Simulation summary

H-terminated Si(001)-(2×1) except at the reaction site, reaction SbH3(g) → SbH2* + H* (dissociative adsorption) at the two atoms of one dimer (bare Si and bare Si), A = 2.36 nm² per surface cell by transition-state theory on HSE06-D3(BJ)//r2SCAN+rVV10 (remark: r2SCAN+rVV10 missed its lab check on barriers) → log10 of the rate constant in s⁻¹ from the adsorbed state at 400 °C 9.8, log10 of the rate constant in s⁻¹ from the adsorbed state at 600 °C 10.5, log10 of the rate constant in s⁻¹ from the adsorbed state at 800 °C 11.0, log10 of the rate constant in s⁻¹ from the adsorbed state at 1000 °C 11.3